Simulation summary

| Crystal | Symmetry | System | Functional | Remark | ⁷³Ge isotropic HF parameter a [MHz] | Anisotropic ⁷³Ge hyperfine coupling constant b (A∥ = a + 2b) [MHz] |
|---|---|---|---|---|---|---|
| diamond-cubic germanium | Fd-3m | P_Ge–V_Ge, at the measured lattice, charge -2, spin 1/2, about Cs symmetry, nucleus: Ge with 4 Ge at 2.45 to 2.46 Å, 4.32 Å from the atom with the most spin, mean of 2 alike | r²SCAN on HSE06 geometries | probably depends on the cell's size; sensitive to the k-mesh; the isotropic part lacks core polarization | -4.61 | -1.02 |
| alpha-quartz germanium oxide | P3_121 | Hf_Ge–P_Ge, charge 0, spin 1/2, about C1 symmetry, nucleus: Ge with 4 O at 1.73 to 1.75 Å, 3.2 Å from the atom with the most spin | PBEsol on HSE06 geometries | this charge is never the stable one; the isotropic part lacks core polarization | -42.1 | -1.04 |
| monoclinic zirconium oxide | - | Ge_Zr–Hf_Zr, charge +1, spin 1/2, about C1 symmetry, nucleus: Ge with 6 O at 1.85 to 2.15 Å, part of the defect, 2.88 Å from the atom with the most spin | DD-PBE0 on HSE06 geometries | the isotropic part lacks core polarization | -0.46 | -0.10 |